Calculated properties

PET-OMat-S (machine-learned potential) predicts that Sr2CuIrIn4 (Amm2) has a G_Hill of 22.60 GPa, an E_Hill of 58.82 GPa, a Poisson's ratio (Voigt–Reuss–Hill average) of 0.301, a longitudinal wave velocity of the polycrystalline aggregate of 3.260 km s⁻¹, a polycrystalline transverse sound velocity of 1.739 km s⁻¹ and a θ_D^el of 198.6 K.